[DFT-r2SCAN] tetragonal Sr2Rh4IrSb3 (P-4m2, tetragonal): DOS at the Fermi level (SOC included) = 0.57 per eV per atom
[DFT-r2SCAN] SrAuZn (Pnma): DOS at the Fermi level (SOC included) = 0.56 per eV per atom
[r2SCAN+rVV10] Rb3CeNp3S8 (R-3m): DOS at the Fermi level (SOC included) = 0.56 per eV per atom
[DFT-r2SCAN] cubic Li2AuSb (F-43m, cubic): DOS at the Fermi level (SOC included) = 0.05 per eV per atom
[DFT-r2SCAN] La6RhIr3 (P21/m): DOS at the Fermi level (SOC included) = 0.55 per eV per atom, cohesive energy Ec including the spin-orbit interaction = 5.45 eV per atom
[DFT-r2SCAN] orthorhombic SrAgSn (Pnma, orthorhombic): DOS at the Fermi level (SOC included) = 0.54 per eV per atom
[r2SCAN+U] Bi2MgCrO6 (P-1): DOS at the Fermi level (SOC included) = 0.09 per eV per atom
[DFT-r2SCAN] rhombohedral Zr6CBi (R-3, rhombohedral): DOS at the Fermi level (SOC included) = 0.42 per eV per atom
[DFT-r2SCAN] BaAg6Sn2 (P4/mmm): DOS at the Fermi level (SOC included) = 0.29 per eV per atom
[r2SCAN+rVV10] tetragonal AgAu2InTe4 (I-42m, tetragonal): DOS at the Fermi level (SOC included) = 0.56 per eV per atom
[DFT-r2SCAN] tetragonal Rb2NpO5 (P4/mmm, tetragonal): DOS at the Fermi level (SOC included) = 0.63 per eV per atom
[DFT-r2SCAN] tetragonal Nb2WFe (P4/mmm, tetragonal): DOS at the Fermi level (SOC included) = 0.71 per eV per atom, cohesive energy Ec including the spin-orbit interaction = 6.19 eV per atom
[DFT-r2SCAN] tetragonal Ba2MgPt4Zn3 (P-4m2, tetragonal): DOS at the Fermi level (SOC included) = 0.29 per eV per atom
[DFT-r2SCAN] Ba4EuPt3O12 (C2/m): DOS at the Fermi level (SOC included) = 0.31 per eV per atom
[r2SCAN+rVV10] monoclinic SrRhSb (P2_1/c, monoclinic): DOS at the Fermi level (SOC included) = 0.25 per eV per atom
[DFT-r2SCAN] orthorhombic ReGa5 (Cmce, orthorhombic): DOS at the Fermi level (SOC included) = 0.21 per eV per atom